First-principles data

| formula | space group | method | result |
|---|---|---|---|
| Ta3Zn4 | I4/mmm, No. 139 | r²SCAN | interband ε2 (3 eV) 16; interband ε2 (5 eV) 12 |
| Ti2Rh3Al | P-3m1, No. 164 | r²SCAN | interband ε2 (0.5 eV) 72; interband ε2 (0.75 eV) 36; interband ε2 (1 eV) 27; interband ε2 (1.25 eV) 26; interband ε2 (1.5 eV) 21; interband ε2 (2 eV) 17 |
| NbCuZnIn | Pmmm, No. 47 | r²SCAN | interband ε2 (0.5 eV) 24; interband ε2 (0.75 eV) 26; interband ε2 (1 eV) 22; interband ε2 (1.25 eV) 15; interband ε2 (1.5 eV) 14; interband ε2 (2 eV) 12 |
| LaNiSb | P63mc | r²SCAN | interband ε2 (0.5 eV) 3.6; interband ε2 (0.75 eV) 28; interband ε2 (1 eV) 23; interband ε2 (1.25 eV) 19; interband ε2 (1.5 eV) 17; interband ε2 (2 eV) 14 |
| Sr2Au3In2 | Cmcm | r²SCAN | interband ε2 (0.5 eV) 75; interband ε2 (0.75 eV) 48; interband ε2 (1 eV) 32; interband ε2 (1.25 eV) 25; interband ε2 (1.5 eV) 20; interband ε2 (2 eV) 13 |
| Zr2PdZn3 | Fmmm, No. 69 | r²SCAN | interband ε2 (3 eV) 12; interband ε2 (5 eV) 7.9 |
| Mg4ZrTa3N8 | R-3m, No. 166 | r²SCAN | interband ε2 (0.5 eV) 16; interband ε2 (0.75 eV) 3.3; interband ε2 (1 eV) 1.1; interband ε2 (1.25 eV) 0.51; interband ε2 (1.5 eV) 0.24; interband ε2 (2 eV) 0.17 |
| Nb2Ru2In | Cmcm, No. 63 | r²SCAN | interband ε2 (0.5 eV) 28; interband ε2 (0.75 eV) 33; interband ε2 (1 eV) 44; interband ε2 (1.25 eV) 38; interband ε2 (1.5 eV) 31; interband ε2 (2 eV) 34 |